DFT results

Formula & Symmetry & Case & Method & Remark & Result \\
\hline
gas-phase reaction Co(acac)2 + NH3 → Co(NH2)(acac) + Hacac & - & acac: acetylacetonato & r2SCAN-D4//PBE0-D3(BJ) & not checked against measurements & ΔrH(298 K) 149.2 kJ mol⁻¹ \\
bare Si(100) slab with p(2×2) dimer buckling & - & C atom (bonded to 3 H and Si; one of 6 alike) of intact adsorbed SiMe3(NHSiMe3), coverage 0.85 per nm² & PBEsol ΔSCF on r2SCAN+rVV10 geometries & not checked against measurements; at best metastable, as a reacted form is lower & core-level C 1s binding-energy shift (relative to C bonded to 3 H and Si in gaseous SiMe3(NHSiMe3)) -0.23 eV \\
AlP & F-43m & slip by 1/2[1-10] on (111), in the shuffle set & r2SCAN & - & slip vector magnitude 3.874 Å \\
CoSi$_{2}$(111) without adsorbates, its outer trilayer consisting of one Co plane between two Si planes & - & F atom (bonded to Si of the surface) of reacted BF3 (split into BF2 (on Co) and F (on Si)), coverage 0.91 per nm² & r2SCAN ΔSCF on r2SCAN+rVV10 geometries & not checked against measurements; other products may be lower & F 1s CLS vs. B-bonded F in gas-phase BF$_{3}$ (WF of the adsorbate-free surface added) -5.01 eV; initial-state term of ΔE$_{B}$(F 1s) relative to F attached to B in BF$_{3}$ gas, after adding the work function Φ of the adsorbate-free surface -0.99 eV; F 1s BE shift due to final-state effects, referenced to F bound to B in BF$_{3}$ vapor (WF of the adsorbate-free surface added to the BE) -4.02 eV \\
1L-In$_{2}$S$_{3}$ (α-In$_{2}$Se$_{3}$ type) & - & at +2% biaxial strain, uniform polarization reversal at fixed lattice, starting with the fourfold metal below and sixfold above, s is the path length over all atoms & r2SCAN+rVV10 & not checked against measurements & height of the middle anion above the metals' mean at s = 0.3 Å 0.38 Å; height of the middle anion above the metals' mean at s = 0.6 Å 0.36 Å; height of the middle anion above the metals' mean at s = 0.91 Å 0.32 Å; height of the middle anion above the metals' mean at s = 1.22 Å 0.27 Å; height of the middle anion above the metals' mean at s = 1.46 Å 0.23 Å; height of the middle anion above the metals' mean at s = 1.84 Å 0.14 Å \\
bare Mo(110) versus 4H-SiC(0001), with one OH on each top Si atom & - & initial uptake of MoO2Cl2 after the inhibitor (dimethylamino)trimethylsilane (100 Pa; a full layer wherever it stays), precursor at 10 Pa & transition-state theory on rev-vdW-DF2//r2SCAN+rVV10 (no better than guessing on published processes) & this method missed its lab check on sticking probabilities; first steps on ideal surfaces, not a film's selectivity; this approach missed its lab check on selectivity; uptake on Mo(110) may be too high; uptake on hydroxylated SiC is rough & log10 of the uptake rate on Mo(110) over that on hydroxylated SiC at 250 °C 9.8; log10 of the uptake rate on Mo(110) over that on hydroxylated SiC at 400 °C 9.0; log10 of the uptake rate on Mo(110) over that on hydroxylated SiC at 550 °C 8.4 \\
monoclinic ZrO$_{2}$ & - & Zr vacancy (VZr), net spin 0 μB at charge 0 and 1 μB at charge -1 & HISS & a lower electronic state was found; one vibration describes it poorly; the host also self-traps holes; from an extrapolated curve; such barriers missed their lab check, and real ones can be far lower & Marcus barrier for valence-band hole capture by the -1 charge state 0.12 eV \\
m-HfO$_{2}$ (P21/c) with Zr on 75% of cation sites, dopants filling adjacent cation planes in turn normal to the polar-phase b axis & - & stress-free, Zr24Hf8O64 cell & r2SCAN+rVV10 & - & Zr effective coordination number 6.7; average length of bonds to Zr 2.141 Å; Hf effective coordination number 6.7; average length of bonds to Hf 2.130 Å; O effective coordination number 3.4; average length of bonds to O 2.139 Å \\
Ti(CH$_{3}$)$_{2}$ adsorbed on the Al-terminated Al$_{3}$Ti(110) surface & - & - & r2SCAN+rVV10//rev-vdW-DF2 & the same calculation in rev-vdW-DF2 missed its lab check & formation energy relative to Ti(s), CH$_{4}$(g) and H$_{2}$(g) 0.44 eV \\
OH-terminated amorphous SiO$_{2}$ (4.1 OH nm⁻²) & - & PH3 adsorbed, 1.45 nm² cell & rev-vdW-DF2//r2SCAN+rVV10 & not checked against measurements; one patch of a glass that a learned potential made; the slab has a lower form & molecular adsorption energy (negative if bound) -0.47 eV \\
(11$\bar{2}$2) twinning boundary in the WC-type phase of MoP & - & - & r2SCAN & not checked against measurements & grain boundary energy 1.117 J m-2; V$_{xs}$/A 0.08 Å \\
clean Mo(110) surface & - & C atom (bonded to 3 H and C; one of 4 alike) of intact adsorbed Si(OEt)4, coverage 0.89 per nm² & r2SCAN ΔSCF on r2SCAN+rVV10 geometries & its lab check passed, but had no case like this; partly dissociated, with a bond stretched by over 18%; the hole is probably overscreened in this small cell; a charge-transfer final state, so the main line may lie higher & E$_{B}$(C 1s) (E$_{F}$ = 0, calibrated to one experimental line) 285.71 eV \\
aqueous cleavage of the In-N bond of In(OH)2(H2O)-NHIn(OH)2(H2O) (a cluster model of InN) by H2O2 (keeping its O-O bond) & - & 3 further explicit waters, etchant at 1 mol/L, a path on which the metal first binds the new group & ωB97M-V/SMD//B3LYP-D4 & this method missed its lab check; the change with temperature is unreliable; the metal has fewer neighbors than in many solids, so may react far more easily than its film; the metal may hold too few waters; ωB97M-V's barriers on metals are below measured ones; forms with a further bridge, which can be much lower, were left out & free energy of activation ΔG$_{act}$ (80 °C, max. rise from reactants or any prior minimum) 67.8 kJ mol⁻¹; log10 of the reaction rate per bond in 1/s from the Eyring equation at 80 °C with 1 M etchant 2.8 \\
amorphous In-Ga-Zn oxide (In:Ga:Zn = 1:1:4) & - & O atom (bonded to 1 Ga and 2 Zn; 3.27 Å from the defect) at an O vacancy holding one H (charge -1; as H on metal; the missing O was bonded to 4 Zn; nearest metals Zn at 1.9 Å, Zn at 2.1 Å, Zn at 2.1 Å, Zn at 2.8 Å and Zn at 3.0 Å) & LAK on r2SCAN geometries & such values missed their lab check; a learned potential made the glass; it may ionize in a larger cell; metals trap two of the electrons, and in HSE06 such forms are almost never as stable as charge +1 & NQCC C_Q for ¹⁷O -3.91 MHz \\
the reaction Ru(PhEt)(chd)* + O* → Ru(chd)* + cyclo[C(CH2CH3)CH(O)CHCHCHCH]* on Ru(10-15) & - & PhEt: ethylbenzene, chd: 1,3-cyclohexadiene & optB88-vdW//rev-vdW-DF2 & the same calculation in rev-vdW-DF2 missed its lab check; a bond is so stretched that an adsorbate may be little more than its pieces; the saddle is only one stage's, and another may be higher; the barrier may be far too high, as the path may not begin at the reactant's lowest pose; the path may not begin at the reactant's pose; DFT didn't follow the whole path & E$_{TS}$ − E$_{IS}$, with the reactants adsorbed separately as the initial state 2.51 eV \\
gaseous Co(tmeda) & - & name: (tetramethylethylenediamine)cobalt & r2SCAN-D4//ωB97X-D3(BJ) & not checked against measurements & anion VDE (anion is a weakly bound complex of fragments) 1.11 eV \\